Q: What does DFT-PBEsol give for Ag₄In₄Te₇Se in No. 1?
A: The heat of formation is -0.2 eV/atom.

Task: estimate the DFT-PBEsol result for the point defect Cs_{Rb} (4-fold site) in rubidium palladium oxide (Rb₂PdO₂) in No. 36 (on 1 of 12 sublattice sites).
Answer: substitutional energy 0.1 eV

Q: What does vdW-DF-cx give for the point defect In_{Mg} (4-fold site) in Mg₂Zn₄S₅Te in No. 143 (on 1 of 6 sublattice sites)?
A: The net μ_spin per cell is 0.926 Bohr magnetons and the maximum site-projected spin moment is 0.311 Bohr magnetons.

Q: What does DFT (LDA) give for the (100) surface of Sr2AlBiO6 in I4/m (5.6 Å film) (remark: doubtful: it includes the strain energy of another functional's geometry)?
A: The specific surface energy is 1.3 J m-2.